rev-vdW-DF2 gives the band of the rock of CH2 bonded to C and Si (mixed with the rock of CH2 bonded to two C; the lower in wavenumber of 2 such; one mode per cell) at the reacting site after the step O-H* + Si(nPr)(OMe)3 → O-Si(nPr)(OMe)2* + MeOH on amorphous SiO2 with 4.1 OH per nm² (1.5 nm² cell) (remark: such values missed their lab check in r2SCAN+rVV10; one small patch, and a learned potential made the glass; the product may have lower forms; less sure, as it couples to atoms that were held) a harm. freq. of 662 cm^-1.
PBEsol gives the band of the antisymmetric deformation of SiH3 bonded to Ge (2 modes per cell) at the reacting site after the step SiH3Cl(g) → SiH3* + Cl* (at neighbouring atoms of two dimers in one row (bare Ge and bare Ge)) on otherwise H-covered Si(001)-2×1 (2.4 nm² cell) (remark: the product may have lower forms) an intensity-weighted average harmonic wavenumber of 883 cm^-1.
rev-vdW-DF2 predicts that the band of the O-H stretch of hydrogen-bonded OH bonded to two Hf (one mode per cell) at the reacting site before the step O-H* + SiMe3Cl → O-SiMe3* + HCl on hydroxylated (-111)-oriented monoclinic HfO<sub>2</sub> surface with 2.3 × 10¹⁴ terminal and 2.3 × 10¹⁴ bridging OH per cm² (1.3 nm² cell) (remark: such values missed their lab check in r2SCAN+rVV10) has a harm. freq. of 2949 cm^-1.